{"compound": "α-quartz silica", "system": "arsenic-boron pair (As_Si–B_Si), charge +1, spin 1/2, about C1 symmetry, nucleus: O with 2 Si at 1.61 to 1.63 Å, 2.63 Å from the atom with the most spin", "method": "hybrid DFT (HSE06)", "remark": "HSE06, which gave the structure, may spread the hole too far", "¹⁷O Fermi contact term [MHz]": -9.21, "¹⁷O anisotropic hfi parameter (A∥ − a)/2 [MHz]": -6.02, "¹⁷O quadrupolar coupling constant C_Q [MHz]": -5.60, "η_Q": 0.16, "local spin population from Voronoi analysis [electrons]": 0.032, "s-orbital spin population in the atom's PAW sphere [electrons]": 0.001}
{"compound": "monoclinic hafnium oxide", "space_group": "No. 14", "system": "carbon-silicon pair (C_O–Si_Hf), charge +3, spin 1/2, on the O site with 3 Hf at a mean 2.08 Å, about C1 symmetry, nucleus: O with 1 C at 1.38 Å and 2 Hf at 2.12 to 2.19 Å, 1.38 Å from the atom with the most spin", "method": "r2SCAN on HSE06 geometries", "remark": "in a test radical the isotropic part was over 25% off the all-electron value", "¹⁷O Fermi contact term [MHz]": -23.0, "¹⁷O anisotropic hfi parameter (A∥ − a)/2 [MHz]": -13.5}